{"compound": "tetragonal KLuTe4", "space_group": "P4/nbm, no. 125", "method": "MGGAC", "calculated band gap [eV]": 0.50}
{"compound": "delafossite silver indium oxide", "method": "PBEsol", "remark": "doubtful: the gap is so narrow that the bands may be inverted", "mean electron mass [m_e]": 0.30}